HSE06 ΔSCF on r2SCAN+rVV10 geometries predicts that a Si atom (in Cl3Si; bonded to 3 Cl, and to O of the surface) of reacted SiCl4 (split into Cl3Si (on Hf and O) and Cl (on Hf)) on pristine (001) facet of m-HfO₂ (surface coverage 0.95 nm⁻²) (remark: its lab check passed, but had no case like this; the surface is metastable, as it has a lower form; includes a rearrangement of the slab; other products may be lower) has a Si 2p3/2 core ionization energy (relative to the vacuum level of the surface with no adsorbate, calibrated using one experimental peak) of 109.21 eV.
rev-vdW-DF2 predicts that the surface reaction HCOOH* → HCO* + OH* on the (211) facet of Rh precovered with 1.7 acac nm⁻² (1.78 nm² cell, acac: acetylacetonate) has a C-O bond length in the transition state (breaking bond) of 1.97 Å, a rigid-slab imaginary frequency at the first-order saddle point, given as a positive number of 272 cm-1, a net atomic Bader charges summed over the adsorbate in the transition state of -0.59 e and an E_ZPE(TS) − E_ZPE(IS) of -0.07 eV.
RPBE ΔSCF on r2SCAN+rVV10 geometries gives a surface Mo atom (bonded to 10 Mo, and to Si of the adsorbate; 0.1 Å above the adsorbate-free surface's top heavy atom) beside reacted SiI4 (split into Si (on Mo) and 4 × I (on Mo)) on clean Mo(110) (surface coverage 0.89 nm⁻²) (remark: its lab check passed, but had no case like this; other products may be lower) an E_B(Mo 3d5/2) (E_F = 0, calibrated to one experimental line) of 227.77 eV and a ΔBE(Mo 3d5/2) vs. the substrate peak of -0.12 eV.
r2SCAN predicts that an O atom (of a hydroxyl; neighbours In at 2.20 Å (which has 6 O), In at 2.22 Å (6 O); H at 0.974 Å; 0.97 Å from the defect) at interstitial H (charge +1; as a hydroxyl; nearest metals Ga at 2.6 Å, In at 2.7 Å, In at 2.7 Å, Zn at 3.2 Å and Ga at 3.2 Å) in amorphous indium gallium zinc oxide with an atomic ratio of In:Ga:Zn = 2:3:1 (remark: not checked against measurements; a learned potential made the glass; includes a lasting rearrangement of the glass; without the cell's charged background, about 0.2 eV higher per unit of positive charge; with the core hole its sign may differ) has an initial-state contribution to the O 1s binding energy shift from the average over O atoms in the defect-free film of 0.33 eV and an O 1s BE shift (initial state only, same atom, defective minus pristine) of 0.51 eV.
r2SCAN+rVV10//rev-vdW-DF2 gives the reaction AlCpI* → Al(Cp)* + I* on Al/Cu-terminated θ-CuAl2(101) (remark: this method puts whole depositions too far uphill) a reaction energy at infinite separation of the adsorbed species of -0.38 eV.
LAK on r2SCAN geometries predicts that an O atom (bonded to 1 In, 1 Ga and 2 Zn; 2.65 Å from the defect) at an O vacancy with one H 2.0 Å away (charge -1; as H on metal; the missing O was bonded to 1 In and 2 Ga; the metals nearest to the vacant site are Ga at 1.5 Å, In at 1.6 Å, Ga at 2.3 Å, Ga at 3.3 Å and Zn at 3.6 Å) in amorphous indium gallium zinc oxide with an atomic ratio of In:Ga:Zn = 1:4:1 (remark: such values missed their lab check; a learned potential made the glass; metals trap two of the electrons, and in HSE06 such forms are almost never as stable as charge +1) has a ¹⁷O QCC (C_Q) of 2.19 MHz.
r2SCAN predicts that Rh on Ge's site in rutile GeO2 in P42/mnm (charge -1) has a mean Bader charge on 6 O atoms at 2.0 Å from the defect centre of -1.21 e, a mean Bader charge on 2 Ge atoms at 2.9 Å from the defect centre of 2.59 e, a mean Bader charge on 4 O atoms at 3.3 Å from the defect centre of -1.29 e and a mean Bader charge on 3 Ge atoms at 3.4 Å from the defect centre of 2.58 e.
RPBE//rev-vdW-DF2 predicts that CHCHCHCC adsorbed on Al/Cu-terminated η2-CuAl(001) (axes b < c < a) (remark: the same calculation in rev-vdW-DF2 missed its lab check; the surface itself rearranges) has an energy of formation from CH₄(g) and H₂(g) of 8.49 eV.
ωB97X-D3(BJ) gives gaseous V(NtBu)F3⁺ (doublet, cation of: (tert-butylimido)trifluorovanadium) (remark: the ion is at best metastable) a zero point energy (ZPE) of 3.591 eV.
r2SCAN+rVV10 predicts that EtSH adsorbed on bare WC(0001), ending in W (coverage 1.14 per nm², intact) (remark: this method missed its lab check; at best metastable, as a reacted form is lower in r2SCAN+rVV10) has a ΔE_ads (negative means binding) of -1.90 eV.
PBEsol ΔSCF on r2SCAN+rVV10 geometries gives a Si atom (bonded to N and H, and to 3 W of the surface) of intact adsorbed SiH3(NiPr2) on clean W(110) (surface coverage 0.88 nm⁻²) (remark: not checked against measurements; partly dissociated, with a bond stretched by over 18%; at best metastable, as a reacted form is lower) a Si 2p3/2 CLS (reference: Si bonded to 3 H and N in SiH₃(NiPr₂) gas, WF of the adsorbate-free surface added) of -1.09 eV.
PBEsol on r2SCAN+rVV10 geometries predicts that rs-CaO (16-f.u. supercell, 2 Ca replaced with Ba) (one quasi-random cell, stress-free, space group Fmmm, pseudocubic axes a ≤ b ≤ c) (remark: not checked against measurements) has an average Born effective charge of Ba along the a axis of 2.81 e, a ⟨Z*_bb⟩ of Ba of 2.81 e, a ⟨Z*_cc⟩ of Ba of 2.77 e, an average Born effective charge of Ca along the a axis of 2.37 e, a ⟨Z*_bb⟩ of Ca of 2.37 e and a ⟨Z*_cc⟩ of Ca of 2.37 e.
optB88-vdW//rev-vdW-DF2 predicts that the dissociation of adsorbed O₃ into adsorbed O₂ and O on CH₂CHCH₂-precovered Ir(211) (1.8 CH₂CHCH₂ per nm²) (1.09 nm² of surface per periodic cell) (remark: the same calculation in rev-vdW-DF2 missed its lab check on clean surfaces' barriers; a stray imaginary mode, so a lower structure may lie near; an adsorbed state may be short-lived; it may split as it lands; no saddle, as the path falls straight to the products; the top lies below the separated reactants or products) has an energy of the highest point on the proposed path relative to the adsorbed reactant of -0.01 eV.
r2SCAN+rVV10 gives Zn on Hf's site in free-standing monolayer 1T-HfS2 (remark: a lower bound, as the guest's own compounds aren't counted; not checked against measurements) a formation energy E_f of the neutral defect in the Hf-rich limit, relative to hcp Zn of 5.75 eV and a formation energy E_f of the neutral defect in the S-rich limit, relative to hcp Zn of 0.54 eV.
PBEsol predicts that HfO₂ (polar orthorhombic, No. 29) doped with Sc and W on 12.5% and 6.25% of the cation sites respectively (σ = 0, Hf₂₆Sc₄W₂O₆₄ SQS (one configuration), lowest path found for P reversal of 32 f.u., no constraint on the path) (remark: not checked against measurements) has a polarization switching barrier of 38.7 meV per formula unit.
r2SCAN + defect scattering theory gives a complex of a missing aluminum atom and oxygen at an interstitial site in cubic AlIr in #221 (remark: not checked against measurements; only metastable, as the same atoms are lower as a pair) a specific residual resistivity (dilute limit) of 41.1 μΩ cm per at.%.
DD-r2SCAN gives a complex of lithium at an interstitial site and zirconium incorporated on the silicon sublattice in quartz (SiO₂) in #154 (total magnetization (μB): 0 for q = +1, 1 for q = 0) (remark: such barriers missed their lab check, and real ones can be far lower) an activation barrier for capture of an electron at charge +1, Marcus model of 0.41 eV.
rev-vdW-DF2 gives CH₃CH₂OH* → CH₃CH₂O* + H*, Ru(0001), 1.9 chd nm⁻² precoverage (1.59 nm² cell, chd: 1,3-cyclohexadiene) (remark: this method missed its lab check on clean surfaces' barriers) a forward barrier E_a,fwd, referenced to the adsorbed reactant of 0.55 eV and a reverse barrier referenced to the products adsorbed separately of 1.24 eV.
ωB97X-D3(BJ) predicts that TS(YCl₃ + Si₂Cl₆ → Y(SiCl₃)Cl₂ + SiCl₄, gas-phase silylation) (on the singlet surface) has a breaking Y–Cl bond length of 2.94 Å, a breaking-bond Y-Cl MBO of 0.24, a Si···Si distance (breaking bond) of 2.90 Å, a MBO of the breaking Si–Si bond of 0.37, a length of the forming Y–Si bond of 2.91 Å and a Mayer bond order (MBO) of the Y–Si bond being formed of 0.35.
r2SCAN on r2SCAN+rVV10 geometries gives the adsorbed product of the step Ge-H* + BCl3 → Ge-Cl* + BHCl2 on dimerized Ge(100) (2×1) with a monolayer of H, one on each dimer atom (surface coverage 0.78 nm⁻²) (remark: the product may have lower forms) an adsorbate-induced vacuum level shift relative to the adsorbate-free surface of 0.31 eV.
ωB97M-V/SMD//B3LYP-D4 gives the second transition state in the aqueous cleavage of the Si-Si bond of SiH3-SiH3 (a cluster model of silicon) by OH⁻ (6 further explicit waters, etchant at 1 mol/L, associative path; at this point: Si-Si breaks) a Si-Si Wiberg bond order (bond to the leaving group) of 0.38, a q_IAO(central Si) of 0.87 e and a leaving-silicon IAO charge of -0.16 e.
PBEsol + harmonic transition-state theory on rescaled r2SCAN geometries and vibrations predicts that an added hydrogen atom in amorphous Ru₈₀P₂₀ (mean of per-cell values, not corrected for tunneling) (remark: the same calculation in r2SCAN missed its lab check on diffusion barriers; for H in metallic glasses such barriers are mostly above the measured ones; a learned potential made the glass; may be off by several orders of magnitude) has a log₁₀[D(25 °C)/(m²/s)] of -19.2, a log₁₀[D(100 °C)/(m²/s)] of -16.7 and a log₁₀[D(400 °C)/(m²/s)] of -12.2.
LAK on r2SCAN geometries predicts that an O atom (bonded to 1 In and 3 Zn; 3.45 Å from the defect) at interstitial H (charge +1; as a hydroxyl; nearest metals Ga at 2.4 Å, In at 2.5 Å, Zn at 2.6 Å, Zn at 2.7 Å and In at 3.2 Å) in amorphous In-Ga-Zn oxide (In:Ga:Zn = 2:1:3) (remark: such values missed their lab check; a learned potential made the glass; includes a lasting rearrangement of the glass) has a ¹⁷O QCC (C_Q) of 2.75 MHz.
DD-PBE0 gives interstitial H in amorphous In-Ga-Sn oxide (In:Ga:Sn = 1:1:1) (mean over sites) (remark: a learned potential made the glass; not checked against measurements; in r2SCAN it would probably ionise first at some sites) a lowest barrier for a single H hop between metal atoms, charge state -1 of 0.70 eV.